Y₄InSnO [Cmcm, orthorhombic] was studied in r2SCAN meta-GGA, where its N(EF) including spin-orbit coupling equals 0.61 per eV per atom.
Ac₂Ni₂In [Cmmm, orthorhombic] was studied in r2SCAN meta-GGA, where its N(EF) including spin-orbit coupling equals 0.66 per eV per atom.
YbPd5Al2 [I4/mmm] was studied in r2SCAN meta-GGA, where its N(EF) including spin-orbit coupling equals 0.93 per eV per atom.
Hf₂AuAl₃ [R3̄m, rhombohedral] was studied in r2SCAN meta-GGA, where its N(EF) including spin-orbit coupling equals 0.44 per eV per atom.
Within r2SCAN meta-GGA, Ca₆Pt₂Au [Immm, orthorhombic] is found to have a N(EF) including spin-orbit coupling of 0.40 per eV per atom.
Within r2SCAN meta-GGA, AmPd2 [Fd-3m] is found to have a N(EF) including spin-orbit coupling of 1.48 per eV per atom.
Tl₂(BF₄)F₄ [C222, orthorhombic] was studied in r2SCAN meta-GGA, where its N(EF) including spin-orbit coupling equals 0.14 per eV per atom.
Ru2Ir3Zn [P4/mmm] was studied in r2SCAN meta-GGA, where its N(EF) including spin-orbit coupling equals 0.64 per eV per atom and its atomization energy per atom with SOC equals 5.57 eV atom⁻¹.
Ta6CN [P-31c] was studied in r2SCAN meta-GGA, where its N(EF) including spin-orbit coupling equals 0.73 per eV per atom and its atomization energy per atom with SOC equals 7.75 eV atom⁻¹.
Within r2SCAN meta-GGA, orthorhombic OsB₂ is found to have a N(EF) including spin-orbit coupling of 0.18 per eV per atom and an atomization energy per atom with SOC of 6.94 eV atom⁻¹.
Within r2SCAN meta-GGA, CaMg₅Au₆ [P2/m, monoclinic] is found to have a N(EF) including spin-orbit coupling of 0.29 per eV per atom.
Within r2SCAN+rVV10, PdTeSe [P3m1, trigonal] is found to have a N(EF) including spin-orbit coupling of 0.43 per eV per atom.